r2SCAN predicts that TaMnFe₂C (space group P4/mmm, #123) has an interband ε2 (3 eV) of 25 and an interband ε2 (5 eV) of 11.
r2SCAN gives Cu₆IrO₈Cl (space group Fm3̄m, #225) a Curie Weiss temperature of -284 K.
r2SCAN gives Li₄Sc₃SbS₈ (space group R3̄m, #166) an electron mass (in the ab plane) of 0.74 m_e and an electron mass (along c) of 1.1 m_e.
r2SCAN+rVV10 predicts that CaY₂Te₄ (space group Cmcm, #63) has an energy of formation of -1.72 eV/atom.
r2SCAN+U gives NiPd₃O₆ (space group Cmmm, #65) a hole mass (along c) of 0.51 m_e, a hole mass (along a) of 15 m_e and a hole mass (along b) of 18 m_e.
r2SCAN+rVV10 predicts that Ba₆SbSe₂I₃ (space group C2/m, #12) has an electrons per atom (filled shells, Ba 5p) of 6.0, a band centre from the Fermi level (filled shells, Ba 5p) of -14.92 eV, an electrons per atom (filled shells, Sb 5s) of 1.8, a band centre from the Fermi level (filled shells, Sb 5s) of -8.97 eV, an electrons per atom (filled shells, Sb 5p) of 5.0 and a band centre from the Fermi level (filled shells, Sb 5p) of -2.15 eV.
r2SCAN gives Nb₃C₂ (space group R3̄c, #167) a nearest neighbours (Nb–C) of 2.17 Å.
r2SCAN gives AgMnOSe (space group P4/nmm, #129) (remark: metallic, and in good metals electrons carry most of the heat) a bulk over shear modulus of 3.44, a longitudinal sound speed of 4.27 km/s, a transverse sound speed of 1.96 km/s, a mean sound speed of 2.20 km/s, a Debye temperature of 246 K and a minimum lattice thermal conductivity of 0.64 W/(m K).
r2SCAN predicts that Nb₄SnC₂Sb (space group P6̄m2, #187) has a plasma frequency of 4.92 eV, a rms Fermi velocity of 5.26 ×10⁵ m/s, a resistivity times mean free path of 12.6 ×10⁻¹⁶ Ω m², a lowest plasma frequency of 3.85 eV, a highest plasma frequency of 5.38 eV and a resistivity times mean free path along best axis of 10.5 ×10⁻¹⁶ Ω m².
r2SCAN+rVV10 predicts that KAg2AsSe3S (space group Cm) has an energy of formation of -0.41 eV/atom.
r2SCAN+rVV10 gives Ba₂SbS₃ (space group Immm, #71) a nearest neighbours (Sb–S) of 2.58 Å and a nearest neighbours (Ba–S) of 3.11 Å.
r2SCAN+rVV10 predicts that La₆ZnSe₅ (space group C2/m, #12) has a plasma frequency of 2.51 eV, a rms Fermi velocity of 3.71 ×10⁵ m/s, a resistivity times mean free path of 31.3 ×10⁻¹⁶ Ω m², a lowest plasma frequency of 2.39 eV, a highest plasma frequency of 2.58 eV and a resistivity times mean free path along best axis of 30.2 ×10⁻¹⁶ Ω m².